Computed values

Q: What does HSE06-D3(BJ)//r2SCAN+rVV10 give for the reaction Zr* + F* + HCOOH(g) → Zr(HCOO)* + HF(g) at a top Zr atom (originally bonded to 6 F; already out on the surface, 6.4 Å from its lattice site) on fluorinated monoclinic ZrO2(-111) surface at a F coverage of 18.0 nm⁻² (in a rebuilt form of the surface, 1.33 nm² cell) (remark: not checked against measurements; includes a rearrangement of the surface; the surface has many rebuilt forms, and lower ones may exist; the surface is metastable, as it has a lower form)?
A: The ΔE_uptake of the ligand is -0.34 eV.

Q: What does r2SCAN+rVV10 give for the reaction Zr(acnac)2* + F* + Hacnac(g) → Zr(acnac)3* + HF(g) (acnac = 4-iminopent-2-en-2-olate) at a top Zr atom (originally bonded to 6 F) on β-ZrF4(100) (1.54 nm² cell) (remark: not checked against measurements; a state may be metastable; crowded by its periodic images)?
A: The ΔE_uptake of the ligand is 1.22 eV.

Q: What does rev-vdW-DF2//r2SCAN+rVV10 give for the reaction Al* + NMe3(g) → Al(NMe3)* at a top Al atom (originally bonded to 6 F) on six-coordinate site of α-AlF3(01-12) (1.92 nm² cell) (remark: not checked against measurements; a state may be metastable)?
A: The ΔE_uptake of the ligand is -1.48 eV.

Q: What does ωB97M-V//r2SCAN+rVV10 give for the reaction GaBr2* + F* + HBr(g) → GaBr3* + HF(g) at the added Ga atom (originally bonded to 6 F) on GaF3(01-12) plus one GaF3 unit (2.01 nm² cell) (remark: not checked against measurements; a state may be metastable)?
A: The ΔE_uptake of the ligand is -0.17 eV.

Q: What does rev-vdW-DF2//r2SCAN+rVV10 give for the reaction Zr(acnac)2* + F* + Hacnac(g) → Zr(acnac)3* + HF(g) (acnac = 4-iminopent-2-en-2-olate) at the added Zr atom (originally bonded to 6 F) on (100) surface of β-ZrF4 with one ZrF4 unit added (1.54 nm² cell) (remark: not checked against measurements; a state may be metastable)?
A: The ΔE_uptake of the ligand is 0.39 eV.